Simulation summary

cyclic C(C)CCC(C)CHCH adsorbed on the Ru(10-15) surface was studied in RPBE//rev-vdW-DF2 (remark: the same calculation in rev-vdW-DF2 missed its lab check), where its formation energy with CH4(g) and H2(g) as reference states equals 11.87 eV.

Within HSE06 (relaxed in HSE06), fluorine interstitial in melt-quenched amorphous InGaZnO4 (270 K/ps) (site occupied as fluoride at defect charge -1, F lying 2.02 and 2.16 Å from two Zn cations and 2.22 Å from one In, electron chemical potential at the CBM, ½F2 reference state) (remark: a learned potential made the glass; not checked against measurements; one site in one model) is found to have an energy required to form the defect in charge state -1 of -3.10 eV.

Within optB88-vdW//rev-vdW-DF2, the (CH3)3CN adsorbate on Mo(321) (remark: the same calculation in rev-vdW-DF2 missed its lab check) is found to have a formation energy E_f with respect to gaseous CH4, NH3 and H2 of 0.74 eV.